Computed values

rVV10 gives orthorhombic Pb3CdSSe3 [Imm2] ((001) in-plane biaxial strain of +1%) (remark: without LO-TO splitting) a maximum zone-center phonon frequency (no LO-TO splitting) of 204 cm-1.

PET-MAD-S 1.6 (machine-learned potential) predicts that hexagonal ordered Mg2PtSn0.5Ge0.5 [P-6m2] (remark: without LO-TO splitting) has a maximum zone-center phonon frequency (no LO-TO splitting) of 321 cm-1.

DFT (PBEsol) gives Rh3AuAl4 [P4/mmm] (remark: without LO-TO splitting) a maximum zone-center phonon frequency (no LO-TO splitting) of 390 cm-1.

SevenNet-l3i5 (machine-learned potential) gives orthorhombic strontium palladium oxide (Sr2PdO4) [Cmmm] (remark: without LO-TO splitting) a maximum zone-center phonon frequency (no LO-TO splitting) of 477 cm-1.

DFT (PBEsol) predicts that orthorhombic intermetallic Ag3Al [Cmmm] (cell parameters taken from Zn3Al) (remark: without LO-TO splitting) has a maximum zone-center phonon frequency (no LO-TO splitting) of 285 cm-1.

r2SCAN meta-GGA gives tetragonal intermetallic CaZr2Ir2 [I4/mmm] ((001) in-plane biaxial strain of +1.5%) (remark: without LO-TO splitting) a maximum zone-center phonon frequency (no LO-TO splitting) of 232 cm-1.

rVV10 predicts that SnGe3Se3Te [Pm] (-1.6% biaxial strain in the (001) plane) (remark: without LO-TO splitting) has a maximum zone-center phonon frequency (no LO-TO splitting) of 204 cm-1.

rVV10 predicts that monoclinic Ag2N2C2SO [Pm] (remark: without LO-TO splitting) has a maximum zone-center phonon frequency (no LO-TO splitting) of 2139 cm-1.